First-principles data

Crystal & System & Functional & Remark & Energy change from the isolated neutral site and gaseous H2 to the initial state [eV] & Energy of the reaction-path end point relative to the neutral site and H2 at infinite separation [eV] \\
\hline
intact Si–N bond near the interface between Si3N4 and Si(001) & 1.8 Å into the amorphous Si3N4 from interface 1, total charge 0, reaction: among the atoms of Si-N + H2, a step that breaks H-H and forms Si-H, Si-H and N-H & HISS & one path at one site in one model; not checked against measurements & 0.22 & 1.28 \\